Calculated properties

Al–O bond cleavage in Al(OH)$_{2}$(H$_{2}$O)-OAl(OH)$_{2}$(H$_{2}$O) (a cluster model of Al$_{2}$O$_{3}$) by H$_{2}$SO$_{4}$ in aqueous solution (3 additional explicit water molecules, 1 M preassociated etchant, incoming ligand binds to the metal first) was studied in ωB97M-V/SMD//B3LYP-D4 (remark: this method missed its lab check; includes the metal's uptake of water; the metal may hold too few waters; forms with a further bridge, which can be much lower, were left out), where its ΔE$_{elec}$ of the reactant complex vs. separated reactants equals -175.3 kJ/mol, its electronic energy of TS1 (Al–O bond formation and H transfer) relative to the separated reactants equals -158.9 kJ/mol and its product complex (PC) electronic energy relative to infinitely separated reactants equals -178.8 kJ/mol.
Vanadium incorporated on the Ge sublattice in rutile GeO$_{2}$ (space group P4$_{2}$/mnm) (minimum-energy configuration at every charge state) was studied in HSE06 (remark: the supercell may bias an open shell's anisotropy; not checked against measurements), where its lowest principal value of the defect elastic dipole, q = -1, Fermi energy at the valence-band maximum (expansion positive) equals 3.5 eV, its elastic dipole tensor, middle principal component, q = -1, E$_{F}$ at VBM, positive if the defect expands the lattice equals 8.3 eV and its largest principal elastic dipole component, q = -1, Fermi level referenced to and set at the VBM (positive sign for lattice dilation) equals 10.3 eV.